DFT results

Task: estimate the SCAN result for SbFeO3 (R3m).
Answer: largest spin moment on one atom 3.990 μB